Crystal  Space group  System  Method  Average volume per atom [Å³ per atom]
BiFe2AlO6  R3  -1.6% biaxial strain in the (0001) plane  PET-OMat-S (machine-learned potential)  11.2
Mo2Rh3  P-3m1  at 15 GPa  DFT (PBEsol)  13.7
Ge1 Si3  R3m  -2% biaxial strain in the (0001) plane  DFT (r2SCAN)  20.1
Cu2SnHfO4  Cm  -  rev-vdW-DF2  13.6
Cs2Pb2Br3Cl3  R-3m  -1% biaxial strain in the (0001) plane  rev-vdW-DF2  39.7
In3Ga2AsSb4  R3m  -2.4% biaxial strain in the (0001) plane  vdW-DF-cx  31.0
YB6 (yttrium hexaboride)  Pm-3m  -  DFT (PBEsol)  9.7
NbW6  Fmmm  -2% uniaxial strain along [100]  PET-MAD-S 1.6 (machine-learned potential)  16.1